[r²SCAN+rVV10] BaBr2·2H2O (space group P4/nmm, No. 129): self-trapping energy EST of a hole = 0.98 eV, hole polaron level above the VBM = 2.53 eV
[r²SCAN+U ΔSCF estimate, scaled to measurement] KBr (space group P4_2/mmc, No. 131): predicted lowest 4f → 5d excitation energy of Eu²⁺ = 2.42 eV
[r²SCAN] Mg2Pt2BiSb (space group P2_1/m, No. 11): ΔHf = -0.49 eV per atom
[r²SCAN+rVV10] Ba3P2H2 (space group P3m1, No. 156): ΔHf = -0.92 eV per atom